MgHgSe2 in Pmn21, Sb substituting for Se (next to 1 Hg and 3 Mg), 1 in 16 by r²SCAN => a-axis length 4.333 Å, cell length b 8.540 Å, c 6.107 Å, average distance from the dopant site to its 4 nearest neighbors 2.758 Å, ΔV/V (per-atom volumes) 1.504 %
Ba5Bi2OTe in P4/mmm by r²SCAN => a-axis length 5.256 Å, c 12.90 Å
Hf₃Ti₂In₃ in P6₃/mcm by r²SCAN => a-axis length 8.268 Å, c 5.589 Å, crystallographic density Dx 9.793 g/cm³, average nearest-neighbour interatomic distance 2.865 Å, shortest interatomic distance 2.795 Å
Sn2Si5C in Cm by r²SCAN => a-axis length 12.58 Å, cell length b 3.871 Å, c 6.746 Å, crystallographic density Dx 3.993 g/cm³, average nearest-neighbour interatomic distance 2.202 Å, β (conventional cell) 99.26 deg